Q: What does optB88-vdW//rev-vdW-DF2 give for Me-amd adsorbed on Ru(10-15) precovered with 17.7 Si per nm² (1.69 nm² cell, Me-amd: N,N'-dimethylacetamidinate) (remark: the same calculation in rev-vdW-DF2 missed its lab check on clean surfaces; the surface itself rearranges; the layer rearranges into a lower form than its reference; the layer is metastable; the clean surface's cell may differ in width)?
A: The change in adsorption energy from the clean surface (positive if weaker) is 0.66 eV.

Q: What does optB88-vdW//rev-vdW-DF2 give for AlH(CH3)2 adsorbed on Al-terminated Al3Ti(110) precovered with 15.0 F per nm² (1.4 nm² cell) (remark: the same calculation in rev-vdW-DF2 missed its lab check on clean surfaces; the surface itself rearranges; an adsorbed state may be short-lived; the layer has a lower arrangement that the search missed; may include a further rebuilding of the surface; it binds differently on the clean surface)?
A: The change in adsorption energy from the clean surface (positive if weaker) is 0.29 eV.